Calculations on the wurtzite-type ZnO(10−10)–Cu(111) interface with r2SCAN+rVV10 with HSE06 band edges yield a Schottky barrier to the conduction band of 0.302 eV. As measured, Cu on ZnO has a Schottky barrier for electrons of 0.45 eV (300 K, n-type).
Calculations on Ge(110) deposited on Mg3NF3(100), coincidence cell 2 with r2SCAN+rVV10 with HSE06 band edges yield a VBM of the film relative to the substrate of 3.04 eV and a CBM of the film relative to the substrate of -1.77 eV.
Calculations on LiAlSi(100) on top of BaSnO3(100), coincidence cell 2 with r2SCAN+rVV10 yield an ideal work of separation of 3.14 J m⁻², a shortest distance across the interface of 1.62 angstrom and an interface dipole of 1.25 eV.
Calculations on MgGeAs2(110) deposited on InSe(0001) (P6_3/mmc) with r2SCAN+rVV10 with HSE06 band edges yield a VBM of the film relative to the substrate of 0.384 eV and a CBM of the film relative to the substrate of 0.776 eV.
With HSE06 with spin–orbit coupling, we obtain for GaSb/Hg0.375Zn0.625Se0.625Te0.375, (110) orientation, at the in-plane lattice constant of GaSb (remark: this method failed a lab check: barrier for electrons) a CBM of the second layer relative to the first layer of -0.595 eV.
Calculations on V(110) on top of rhombohedral InSe(0001) with r2SCAN+rVV10 (remark: this method failed a lab check: work of separation) yield an ideal work of separation of 2.08 J m⁻².
Calculations on Zr(10-10) on top of tetragonal YSi2(103), coincidence cell 2 with r2SCAN+rVV10 yield an ideal work of separation of 2.88 J m⁻², a shortest distance across the interface of 2.58 angstrom and a contact potential difference of -0.524 eV.
With HSE06 with spin–orbit coupling, we obtain for In0.5Ga0.5P/In0.1875Al0.1875Ga0.625P, (001) orientation, at the in-plane lattice constant of GaAs a CBM of the second layer relative to the first layer of -0.0244 eV, a VBM of the first layer relative to the second layer of -0.00160 eV, a calculated band gap of the first layer of 1.94 eV and a calculated band gap of the second layer of 1.91 eV.
Calculations on LaRh2(110) on top of Ru2Si(010) with r2SCAN+rVV10 yield an ideal work of separation of 3.72 J m⁻², a shortest distance across the interface of 2.31 angstrom and a contact potential difference of -1.02 eV.
With r2SCAN+rVV10 with HSE06 band edges, we obtain for Sb2AsS2(20-1) deposited on SnO(001) a VBM of the film relative to the substrate of 0.185 eV and a CBM of the film relative to the substrate of 0.549 eV.
With r2SCAN+rVV10 with HSE06 band edges, we obtain for F-43m HfPdSn(110) on Fm-3m Na2O(110) a VBM of the film relative to the substrate of 3.04 eV and a CBM of the film relative to the substrate of 0.0285 eV.
With r2SCAN+rVV10, we obtain for Co2MnGe(100) on top of PdS2(001) (remark: this method failed a lab check: work of separation) an ideal work of separation of 2.21 J m⁻².